Calculated properties

| compound | symmetry | functional | result | experimental value |
|---|---|---|---|---|
| Sb<sub>2</sub>TeI | R-3m | the RPA on formation and cohesion (on r2SCAN's orbitals) | RPA formation energy -0.156 eV per atom; cohesive energy E<sub>coh</sub> from ACFDT-RPA 2.37 eV per atom | - |
| (118)-oriented MnNi<sub>2</sub> surface | I4<sub>1</sub>/amd | r²SCAN | surface formation energy 2.22 J/m2 | - |
| (210)-oriented CoSn surface | P2<sub>1</sub>3 | r²SCAN | work function φ 4.31 eV | - |
| FeSb<sub>2</sub>O<sub>6</sub> | P4<sub>2</sub>/mnm | r²SCAN | elastic shear modulus 97 GPa; elastic modulus 250 GPa | - |
| SrPd<sub>2</sub>In | Pnma | r²SCAN | crystal density 7.51 g/cm3; E<sub>compound</sub> − E<sub>competing</sub> phases 40 meV atom⁻¹; E<sub>coh</sub> 3.76 eV per atom; DOS at the Fermi level 0.43 per eV per atom | - |
| ZrNi<sub>2</sub>ZnAl<sub>4</sub> | I4/mmm | r²SCAN | enthalpy of formation -0.57 eV per atom | - |
| NaCl-type barium monoselenide | - | r2SCANh | net magnetic moment μ 0.00 μB per atom | - |
| ZrWTc<sub>2</sub> | Fm-3m | r²SCAN | bulk modulus B 251 GPa | - |
| GaPO4 | C2221 | r²SCAN | crystal density 3.27 g/cm3; E<sub>compound</sub> − E<sub>competing</sub> phases 8 meV atom⁻¹; E<sub>coh</sub> 5.24 eV per atom | density 3.26 g/cm³ (orthorhombic (pseudotetragonal), metastable modification, X-ray density) |
| In<sub>2</sub>BiAs | I-42d | r2SCAN+rVV10 | bulk modulus B 48 GPa | - |
| Zr5HgPb3 | P63/mcm | r²SCAN | net magnetic moment μ 0.00 μB per atom | - |
| τ-manganese aluminum | - | r²SCAN | enthalpy of formation -0.32 eV per atom | MnAl (phase not stated): formation enthalpy -43.4 kJ/mol |